Task: estimate the DD-PBE0 on HSE06 geometries result for a Cl–B defect pair (Cl(C)–B(C)) in 4H-SiC (space group P63mc) (4H polytype, charge -1, spin 1/2, on the hexagonal site of C and the quasi-cubic site of C, about C1 symmetry, nucleus: Cl with 3 Si at 2.20 to 2.45 Å, part of the defect, 2.45 Å from the atom with the most spin) (remark: the isotropic part lacks core polarization).
Answer: a_iso(³⁵Cl) 41.3 MHz and anisotropic HFCC b for ³⁵Cl (A∥ = a_iso + 2b) 2.48 MHz

Q: What does DD-PBE0 on HSE06 geometries give for Cl on O's site next to interstitial O in monoclinic ZrO2 (space group P21/c) (charge -2, spin 1/2, on the O site with 3 Zr at a mean 2.09 Å, about C1 symmetry, nucleus: Cl with 4 Zr at 2.46 to 2.79 Å and 6 O at 2.52 to 2.81 Å, part of the defect, 2.48 Å from the atom with the most spin) (remark: the isotropic part lacks core polarization)?
A: The a_iso(³⁵Cl) is -3.47 MHz and the anisotropic HFCC b for ³⁵Cl (A∥ = a_iso + 2b) is -0.42 MHz.

Task: estimate the DD-PBE0 on HSE06 geometries result for a Cl–Ca defect pair (Cl(O)–Ca(Al)) in alpha-Al2O3 (charge +1, spin 1/2, about C1 symmetry, nucleus: Cl with 3 Al at 2.13 to 2.24 Å and 1 Ca at 2.51 Å, part of the defect, 6.03 Å from the atom with the most spin) (remark: the isotropic part lacks core polarization).
Answer: a_iso(³⁵Cl) 0.47 MHz and anisotropic HFCC b for ³⁵Cl (A∥ = a_iso + 2b) 0.44 MHz